At the DFT-r2SCAN level, Lu3HfN4 in Cmmm shows a density of 12.41 g/cm³, an energy above competing phases of 0 meV/atom, a cohesive energy of 6.88 eV/atom and a states at Fermi level of 0.13 per eV per atom. According to DFT-r2SCAN, Ta2Mo in I4/mmm has a density of 14.81 g/cm³, an energy above competing phases of -2 meV/atom, a cohesive energy of 7.34 eV/atom and a states at Fermi level of 0.92 per eV per atom. At the DFT-r2SCAN level, Y3Pt in Pnma shows a density of 6.84 g/cm³, an energy above competing phases of -7 meV/atom, a cohesive energy of 5.27 eV/atom and a states at Fermi level of 0.97 per eV per atom. According to DFT-r2SCAN, ZrGe (zirconium monogermanide) in Cmcm has a density of 7.25 g/cm³, an energy above competing phases of 12 meV/atom, a cohesive energy of 5.65 eV/atom and a states at Fermi level of 0.29 per eV per atom. At the r2SCAN+rVV10 level, CsAuSiS3 in C2/m shows a density of 4.49 g/cm³, an energy above competing phases of -5 meV/atom and a cohesive energy of 4.03 eV/atom. According to DFT-r2SCAN, Cu8PdB8C31N32 in P1 has a density of 2.02 g/cm³, an energy above competing phases of 542 meV/atom and a cohesive energy of 5.67 eV/atom. According to r2SCAN+rVV10, LuI3 in P63/mmc has a density of 4.92 g/cm³, an energy above competing phases of 135 meV/atom and a cohesive energy of 3.64 eV/atom. Measurements on LuI3 (BiI3 type, R-3) find a density of 5.6 g/cm³ (single crystal). According to r2SCAN+rVV10, Dy3ZrN4 in Cmmm has a density of 9.64 g/cm³, an energy above competing phases of 4 meV/atom and a states at Fermi level of 0.14 per eV per atom. At the DFT-r2SCAN level, Ag2InGaS4 in I-4 shows a density of 4.76 g/cm³, an energy above competing phases of 0 meV/atom and a cohesive energy of 3.44 eV/atom. At the DFT-r2SCAN level, Be2GeSiAs4 in I-4 shows a density of 4.49 g/cm³, an energy above competing phases of 0 meV/atom and a cohesive energy of 3.72 eV/atom. At the DFT-r2SCAN level, SrPd3O6 in Cmmm shows a density of 6.89 g/cm³, an energy above competing phases of -2 meV/atom, a cohesive energy of 4.21 eV/atom and a states at Fermi level of 0.07 per eV per atom. At the DFT-r2SCAN level, CaGdAlO4 (CALGO) in I4mm shows a density of 6.02 g/cm³, an energy above competing phases of 5 meV/atom and a cohesive energy of 6.48 eV/atom. According to DFT-r2SCAN, ZrPtGe2 in P4/nmm has a density of 10.30 g/cm³, an energy above competing phases of 188 meV/atom, a cohesive energy of 5.44 eV/atom and a states at Fermi level of 0.47 per eV per atom. At the DFT-r2SCAN level, CaCd2Zn in Cmcm shows a density of 6.11 g/cm³, an energy above competing phases of 13 meV/atom, a cohesive energy of 1.72 eV/atom and a states at Fermi level of 0.41 per eV per atom. According to DFT-r2SCAN, Y3Hf2N4 in C2/m has a density of 8.34 g/cm³, an energy above competing phases of 46 meV/atom, a cohesive energy of 6.66 eV/atom and a states at Fermi level of 0.27 per eV per atom. At the DFT-r2SCAN level, La7TmNb24O72 in Cm (no spin) shows a density of 5.18 g/cm³.